DFT (r2SCAN) run on BaIrLiO6Sr [P4/nmm, tetragonal] finished: E_f = -2.02 eV per atom
r2SCAN+U run on IrO9V3 [P63/mmc, hexagonal] finished: E_f = -2.02 eV per atom
hybrid DFT (HSE06) run on MnO5Sn2 [Cmcm, orthorhombic] finished: E_f = -1.70 eV per atom
optB86b-vdW run on CuTiS2 [R3m] finished: E_f = -1.04 eV per atom
r2SCAN+rVV10 run on AlLiSb2Se2Sr3 [R3m, rhombohedral] finished: E_f = -1.47 eV per atom
DFT (r2SCAN) run on B2Pd9 [P-31m, trigonal] finished: E_f = -0.18 eV per atom
DFT (r2SCAN) run on C2NbTh [R-3m, rhombohedral] finished: E_f = -0.42 eV per atom
DFT (r2SCAN) run on H10O16SV8 [P-1, triclinic] finished: E_f = -1.89 eV per atom